Calculated properties

[r2SCAN+rVV10//rev-vdW-DF2] the reaction CHCNH* → CCNH* + H* on Pt(111) (remark: not checked against measurements): energy change of the surface reaction, each species adsorbed on its own = -0.03 eV
[PW6B95-D3(BJ)//ωB97X-D3(BJ)] gas-phase HI activation by Mo(CH2CHCHCH2)2 through oxidative addition to yield MoH(CH2CHCHCH2)2I (remark: the same calculation in ωB97M-V missed its lab check on activation energies): enthalpic barrier at 298 K from infinitely separated reactants along the triplet reaction path = -11.7 kJ/mol
[harmonic transition-state theory on RPBE//rev-vdW-DF2] cleavage of Al(CH3)2Cl* into Al(CH3)2* and Cl* on the (111) face of Al/Sc-terminated Al3Sc predosed with 2.5 Me-amd per square nanometre, 2.03 nm² cell, Me-amd: N,N'-dimethylacetamidinate (remark: may be too fast, as any rise to the separated fragments isn't counted; the reactant is unbound in this method, so this means little): log10 of the rate constant of the forward reaction in s⁻¹ at 200 °C = 6.5, log10 of the rate constant of the forward reaction in s⁻¹ at 300 °C = 7.5, log10 of the rate constant of the forward reaction in s⁻¹ at 400 °C = 8.2
[DFT-HSE06] interstitial H near the interface of amorphous SiO2 on β-Ga2O3(-201), 1.5 Å into the amorphous SiO2 from interface 2, bonded to 1 O at charge +1, bonded to 1 Ga at charge -1 (remark: one site in one model; shallow levels aren't counted): thermodynamically stable charge state with Fermi level at the valence band edge of β-Ga2O3 = 1 e, stable charge state at EF = CBM of β-Ga2O3 = -1 e
[harmonic transition-state theory on RPBE//rev-vdW-DF2] MoOCl3(ads) → MoCl3(ads) + O(ads) on Mo(110) at a NH precoverage of 10.7 nm⁻², slab cell with a surface area of 1.12 nm² (remark: the layer rearranges into a higher form than its reference, and a lower one may exist; it may split as it lands; may be too fast, as any rise to the separated fragments isn't counted; further bonds break past the saddle): log10 of the rate constant of the forward reaction in s⁻¹ at 200 °C = 0.8, log10 of the rate constant of the forward reaction in s⁻¹ at 300 °C = 2.9, log10 of the rate constant of the forward reaction in s⁻¹ at 400 °C = 4.3
[rev-vdW-DF2//r2SCAN+rVV10] GaN(10-10) with all outermost Ga and N atoms singly capped by F and H respectively, etch step *GaF + *NH + HCl(g) → *GaF-Cl + *NH-H (HCl splitting its H-Cl bond over GaF and NH), A_cell = 0.99 nm² (remark: not checked against measurements): E_ads of the reactant (negative if bound) = -0.42 eV, E(product) − E(separated reactants) = 1.01 eV
[r2SCAN+rVV10] rock salt-type GaN:Be,Sn (12.5% Be, 12.5% Sn, relative to all cations), relaxed lattice parameters and positions (zero stress), one Ga36Be6Sn6N48 SQS, no configurational averaging: effective coordination number around Ga = 5.5, d_mean(Ga), bond length = 2.094 Å, effective coordination number around Sn = 5.9, d_mean(Sn), bond length = 2.167 Å, effective coordination number around Be = 3.0, d_mean(Be), bond length = 1.702 Å
[ωB97M-V/SMD//B3LYP-D4] TS-4 in the aqueous H3PO4 etching of HfO2, modelled as Hf-O bond cleavage in the Hf(OH)3-OHf(OH)3 cluster, 1 further explicit water, etchant at 1 mol/L, a path on which the metal first binds the new group; at this point: Hf-O breaks: Wiberg bond order between the central Hf and the leaving O = 0.07, charge of the central Hf in Knizia's intrinsic atomic orbital scheme = 1.82 e, intrinsic atomic orbital (IAO) charge of the departing oxygen = -0.82 e
[HSE06 ΔSCF on r2SCAN+rVV10 geometries] (-111)-oriented monoclinic ZrO2 after surface hydroxylation (4.5 × 10¹⁴ OH/cm² in bridging sites), surface O atom (bonded to Zr, and to Zr of the adsorbate; 0.6 Å above the adsorbate-free surface's top heavy atom; one of 2 alike) beside the adsorbed product of the step O-H* + (O)2Zr(NMe2)2* → (O)3Zr(NMe2)* + HNMe2 (earlier: Zr(NMe2)4 binds at O-H and loses NMe2 as HNMe2, then the grafted group loses NMe2 as HNMe2 to another O-H), adsorbate coverage of 0.75 per nm² (remark: its lab check passed, but had no case like this; the product may have lower forms): O 1s binding energy (referenced to the vacuum level of the adsorbate-free surface, calibrated to one measured line) = 533.76 eV, O 1s binding energy shift relative to the substrate peak = -0.88 eV
[r2SCAN with HSE06 band edges] MgZn7Se8 in F-43m, Ge_Mg defect, chemically ordered alloy: zero-phonon transition energy for electron capture by the q = +2 defect = 1.34 eV, relaxation energy E_rel (electron capture, initial charge +2) = 0.53 eV, mean phonon energy ħω for electron capture at q = +2 = 24 meV, lower limit on the Huang–Rhys factor for electron capture by a center of charge +2 = 22.1, classical NMP barrier (e⁻ capture, initial charge state +2) = 0.32 eV, 300 K emission peak width (FWHM) for capture of a CBM electron by the +2 charge state = 0.40 eV
[ωB97M-V/SMD//B3LYP-D4] aqueous cleavage of the Si-C bond of SiF3-CH2F (a cluster model of a low-k film, as made or after a plasma) by HF2⁻, 3 additional explicit H₂O, etchant at 1 mol L⁻¹, associative reaction path (remark: this method missed its lab check): electronic energy of adduct IM1 with respect to the separated reactants = -93.8 kJ/mol, second-TS electronic energy referenced to the separated reactants, Si-F forms and H transfer = -69.2 kJ/mol, ΔE_elec of INT2 (adduct) vs. separated reactants = -94.5 kJ/mol, electronic energy of the third TS with respect to the isolated reactants, Si-C bond cleavage coupled with transfer of 2 H = 3.3 kJ/mol, electronic energy of the product complex relative to the isolated reactants = -228.5 kJ/mol
[r2SCAN+rVV10] bare Cu(111) surface, C atom (bonded to 3 H and O; C-O 1.42 Å; one of 2 alike) of intact adsorbed Al(OMe)3, adsorbate coverage of 1.14 per nm²: smallest bond length d(C–H) = 1.09 Å, maximum C–H bond length = 1.10 Å, vertical distance above the highest heavy atom of the adsorbate-free surface = 3.0 Å